At the PBE+D3(BJ) level, an atomically thin sheet of ordered In$_{0.5}$Ga$_{0.5}$Se (space group P6$_3$mc) (1 layer) (remark: doubtful) shows an electron affinity of 4.2 eV.
At the PBE level, a neutral Cu-on-Pt antisite defect ($\mathrm{Cu_{Pt}}$) in Ir$_2$PtCuAl$_4$ (space group Pm) (32-atom cell) shows a DOS near E$_F$ (about ±0.4 eV) of 0.442 states/eV per atom.
At the PBE+D3(BJ) level, a sheet of Pb2Sn2S3Se3 (space group C2/m) (2 layers) (remark: doubtful: the average over energy may be far from the value at the Fermi level itself, and can even change the other way) shows a DOS near E$_F$ (about ±0.2 eV) of 0.513 states/eV per atom.
According to PBEsol, the (11$\bar{2}$0) surface of PbSiGe$_2$ (space group R3m) (6.2 Å film) has a vacuum work function of 4.7 eV.
According to EAM (force field), Pt3Pd2 (space group C2/m) (remark: without LO-TO splitting) has a highest optical phonon frequency at Γ of 193 cm-1.
According to PBE+D3(BJ), the (11-20) surface of Ga2AlAs3 (space group P3m1) (6.0 Å film) (remark: doubtful: it includes the strain energy of another functional's geometry) has a γ$_{surf}$ of 0.9 J/m².
According to PBEsol, CdZnO2 (space group R3m) has a bulk modulus of 118 GPa.
At the PBE level, Cd$_2$Zn$_2$Te$_3$Se (space group Fmm2) shows a directional harmonic mean hole mass ⟨1/m$_h$*⟩⁻¹ of 0.149 m_0, a highest Γ-point phonon frequency of the simulation cell of 175.8 cm-1 and an E$_{mix}$ (ref. CdZnTe$_2$ and CdZnSe$_2$, both P$\bar{4}$m2) of 8.319 meV atom⁻¹.
According to PBE, CsCl-type cobalt monoaluminide has an atomic volume of 12 Å³/atom.
According to r2SCAN+rVV10, ordered CdTe$_{0.5}$Se$_{0.5}$ (space group P$\bar{4}$m2) has a calculated VBM–CBM gap of 1.0 eV.
At the PBE level, the (11$\bar{2}$0) surface of 6R-calcium disilicide (5.8 Å film) shows a nearest-neighbor distance averaged over all atoms of 2.569 Å, a separation of the film's two opposite outermost atomic planes of 4.311 Å and a smallest interatomic separation of 2.350 Å.
At the PBE+D3(BJ) level, Hf$_2$ZrSe$_6$ (space group P$\bar{3}$1m) shows a unit-cell parameter a of 6.447 Å, a cell parameter along the c axis of 6.064 Å, a density of 7.015 g cm⁻³, a nearest-neighbor distance averaged over all atoms of 2.671 Å and an average interlayer spacing of 6.064 Å.
At the PBE level, a substitutional Sb impurity at the Sn site ($\mathrm{Sb_{Sn}}$) (site 2 of 2) in a sheet of ordered Sn$_{0.75}$Si$_{0.25}$S$_2$ (1 in 6) shows a calculated largest energy gap near the Fermi level of 0.733 eV and a calculated E$_{LUMO}$ − E$_{HOMO}$ of 0.000 eV.
According to LDA, a substitutional P impurity at the S site ($\mathrm{P_{S}}$) in In$_4$TeSe$_2$S (space group P3m1) (1 in 4) (remark: doubtful) has a total magnetic moment per cell of 0.012 Bohr magnetons and a maximum local spin moment of 0.001 Bohr magnetons.
At the PBE level, ordered PtGe$_{0.25}$Si$_{0.75}$ (space group Pm) shows a unit-cell parameter a of 5.710 Å, a cell length b of 3.659 Å, a cell parameter along the c axis of 6.032 Å and a β angle of the conventional unit cell of 90.20 deg.
According to rev-vdW-DF2, Br substituting for S (3-fold site) in PbZnS2 (space group R3m) (1 in 14) has a substitution energy E$_{sub}$ of 0.1 eV.